{"formula": "CdCu2", "sg": "I4/mmm", "xc": "PBEsol", "near-Fermi-level density of states (DOS, window half-width ≈ 0.2 eV) [states/eV per atom]": 0.287, "mean Fermi speed [10⁵ m/s]": 11.07}
{"formula": "Fe2Pt3PdNi2", "sg": "Pmm2", "case": "[001] axis strained by -2.4%, remaining dimensions unchanged", "xc": "PBEsol", "magnetic moment [Bohr magnetons per atom]": 1.1}